{"formula": "O vacancy near the interface of HfO2/SiO2 on Si(001) (model 2)", "case": "0.6 Å deep in a-SiO2 beyond interface no. 3 (second interface of SiO2 with HfO2), 1 Hf and 1 Si around the site", "xc": "HSE06 hybrid DFT", "remark": "one site in one model; shallow levels aren't counted", "charge state of lowest formation energy over the whole Si band gap [e]": 0.00}
{"formula": "interstitial O near the interface of SiO2 on Si(001) (model 3)", "case": "0.1 Å into the Si from interface 1, bonded to 2 Si at charge 0, bonded to 2 Si at charge -2", "xc": "TASK", "remark": "one site in one model; shallow levels aren't counted", "charge state of lowest formation energy over the whole Si band gap [e]": 0.00}
{"formula": "Si dangling bond with N, N, O back bonds plus an extra OH, near the interface of Si2N2O and Si(001)", "case": "within non-crystalline Si2N2O, 3.4 Å from interface no. 2", "xc": "r2SCAN meta-GGA", "remark": "one site in one model; shallow levels aren't counted; a lower structure may be missing; the passivant also bonds to other atoms", "charge state of lowest formation energy over the whole Si band gap [e]": 0.00}